Task: estimate the GFN1-xTB (tight binding) result for CSi7 (Pm) (-4.5% uniaxial strain along [100]).
Answer: calculated E_gap 0.00 eV

Q: What does HSE06@PBE give for LAO (P6₃/mmc)?
A: The calculated smallest direct gap is 4.900 eV.
As measured, LaAlO3 (perovskite, R-3c) has a band gap of 5.6 eV.